Calculated properties

Within DFT-r2SCAN, rhombohedral Zn3GaAlO6 (space group R3m, No. 160) (+3% uniaxial deformation along [0001]) is found to have a harmonic mean of the directional hole effective masses of 1.241 m0. Cd2SnSiO6 (space group R3) (-3.6% biaxial strain in the (10-10) plane) was studied in AM05 (remark: doubtful), where its harmonic mean of the directional hole effective masses equals 1.886 m0. Na3ScF6 (space group Fm-3m) was studied in WC (remark: doubtful), where its harmonic mean of the directional hole effective masses equals 3.617 m0. 8H-zinc sulfide was studied in PBEsol+D3(BJ), where its harmonic mean of the directional hole effective masses equals 0.401 m0. When ZnS (phase not stated) is measured, the hole mass is 0.57 m_e (weighted average). Within DFT (LDA), tetragonal Zn3S2Se (space group I-4m2, No. 119) ((001)-plane biaxial strain: -1%) is found to have a harmonic mean of the directional hole effective masses of 0.298 m0, a strain energy of 1.193 meV/atom and a half-trace of the in-plane stress tensor (compression negative) of -0.987 GPa. Within DFT-PBE, InBPSb (space group R3m) is found to have a harmonic mean of the directional hole effective masses of 0.130 m0, a polycrystalline shear modulus in the Voigt-Reuss-Hill approximation of 44.33 GPa, a Young's modulus (Voigt–Reuss–Hill average) of 109.5 GPa, an elastic stiffness constant C11 of 130.0 GPa and an elastic stiffness constant C12 of 34.97 GPa. ScInO3 (space group R32) was studied in DFT-PBEsol (remark: doubtful), where its harmonic mean of the directional hole effective masses equals 1.473 m0. Within DFT-PBE, rhombohedral Ge2C3 (space group R-3m, No. 166) (remark: doubtful: the gap is so narrow that the bands may be inverted) is found to have a harmonic mean of the directional hole effective masses of 0.259 m0. rhombohedral Ga4Cl7 (space group R-3m, No. 166) (at 6 GPa) was studied in mBJ, where its harmonic mean of the directional hole effective masses equals 2.140 m0. rhombohedral AlGaMgO4 (space group R3m, No. 160) ((11-20)-plane biaxial strain: -1.2%) was studied in DFT-PBEsol, where its harmonic mean of the directional hole effective masses equals 1.030 m0, its strain energy equals 2.290 meV/atom and its half-trace of the in-plane stress tensor (compression negative) equals -2.749 GPa. Within LAK, tetragonal Hf2SnSiO8 (space group I-4m2, No. 119) ((001)-plane biaxial strain: -3%) is found to have a harmonic mean of the directional hole effective masses of 1.464 m0, a strain energy of 28.54 meV/atom and a half-trace of the in-plane stress tensor (compression negative) of -12.64 GPa. Within PBE+D3(BJ), MgSn5O6 (space group Cm) is found to have a harmonic mean of the directional hole effective masses of 0.875 m0. tetragonal LaYAl2O6 (space group I-42m, No. 121) was studied in DFT-PBEsol, where its harmonic mean of the directional hole effective masses equals 1.039 m0. orthorhombic germanium disulfide (space group Ibam, No. 72) ((001) plane strained biaxially by +2.4%, remaining dimensions unchanged) was studied in r2SCAN+D3(BJ), where its harmonic mean of the directional hole effective masses equals 2.095 m0, its strain energy equals 1.921 meV/atom and its half-trace of the in-plane stress tensor (compression negative) equals 0.455 GPa. rhombohedral Cs2TlGaBr3F3 (space group R3m, No. 160) was studied in DFT-PBE (remark: doubtful), where its harmonic mean of the directional hole effective masses equals 1.258 m0. Within PW91, cubic cesium hexafluoronickelate(IV) (space group Fm-3m, No. 225) (remark: doubtful) is found to have a harmonic mean of the directional hole effective masses of 6.371 m0. monoclinic Mg2SnSiN4 (space group C2, No. 5) (at 8 GPa) was studied in DFT-PBE (remark: doubtful), where its harmonic mean of the directional hole effective masses equals 3.889 m0. Within PBE+D3(BJ), InAl3N4 (space group P3m1) (at 10 GPa) is found to have a harmonic mean of the directional hole effective masses of 0.755 m0. Within DFT-PBE, Mg4As2BrCl (space group P2/m) (remark: doubtful) is found to have a harmonic mean of the directional hole effective masses of 0.254 m0. Within DFT-PBE, rhombohedral Cs4BiNbBr12 (space group R-3m, No. 166) (constrained to the Cs4BiNbI12 lattice) is found to have a harmonic mean of the directional hole effective masses of 3.867 m0. rhombohedral K2TaNbO6 (space group R3m, No. 160) was studied in rev-vdW-DF2 (remark: doubtful), where its harmonic mean of the directional hole effective masses equals 1.537 m0. Within vdW-DF-C09, a two-dimensional crystal of In2SbBr (constrained to the In2SbCl lattice) (remark: doubtful) is found to have a harmonic mean of the directional hole effective masses of 0.652 m0. Within DFT (LDA), monoclinic OsSbS (space group P2_1/c, No. 14) (+1.5% uniaxial deformation along [100]) is found to have a harmonic mean of the directional hole effective masses of 0.557 m0. monoclinic Mg2CdZnS4 (space group Pm, No. 6) was studied in DFT (LDA), where its harmonic mean of the directional hole effective masses equals 0.427 m0. Within LDA+SOC, trigonal HfSnS4 (space group P-3m1, No. 164) (at 1 GPa) is found to have a harmonic mean of the directional hole effective masses of 0.589 m0. Within DFT-PBE, tetragonal NaInTe2 (space group I4/mcm, No. 140) is found to have a harmonic mean of the directional hole effective masses of 0.505 m0. Cs2FBr (space group P4/mbm) was studied in DFT-PBEsol, where its harmonic mean of the directional hole effective masses equals 1.025 m0. tetragonal CdSnO2 (space group P4mm, No. 99) was studied in LDA (VWN) (remark: doubtful), where its harmonic mean of the directional hole effective masses equals 0.757 m0. Within PBE+D3, hexagonal potassium phosphide (space group P6_3/mmc, No. 194) (remark: doubtful: the gap is so narrow that the bands may be inverted) is found to have a harmonic mean of the directional hole effective masses of 1.623 m0. Within DFT-PBEsol, rhombohedral IGZO (space group R3m, No. 160) ((0001)-plane biaxial strain: -1%) (remark: doubtful) is found to have a harmonic mean of the directional hole effective masses of 1.030 m0. trigonal TiSiC2 (space group P3m1, No. 156) was studied in optB88-vdW (remark: doubtful), where its harmonic mean of the directional hole effective masses equals 0.704 m0. Within DFT (LDA), spinel Y2CdS4 (space group Fd-3m) (+1.5% biaxial strain in the (001) plane) is found to have a harmonic mean of the directional hole effective masses of 0.493 m0, a strain energy of 2.396 meV/atom and a half-trace of the in-plane stress tensor (compression negative) of 1.073 GPa.